Calculated properties

Compound  Space group  Case  Theory  Remark  Result
m-HfO$_{2}$  -  tungsten–barium complex ($\mathrm{W_{Hf}}$–$\mathrm{Ba_{Hf}}$)  PBE0  -  (+/0) CTL above the VBM 1.41 eV; (0/-) CTL above the VBM 3.79 eV; (-/2-) CTL above the VBM 4.43 eV
InNaCs$_{2}$F$_{6}$  Fm$\bar{3}$m  (100) slab, outermost layer half a layer of Cs, subsurface F  r2SCAN  -  occupied surface-state level above the bulk VBM 0.26 eV; tensile surface stress τ averaged over in-plane directions 0.8 N/m
CdTe  -  vacancy–chlorine complex ($\mathrm{V_{Te}}$–$\mathrm{Cl_{Te}}$)  HSE06  the host may rearrange around Cl_Te–v_Te(+1)  (3+/+) CTL above the VBM 0.70 eV; (3+/+) CTL below the CBM 0.82 eV
Ir$_{0.25}$Ti$_{0.75}$O$_{2}$  Pbca  disordered solid solution  r2SCAN  -  cell volume per atom 10.9 Å³/atom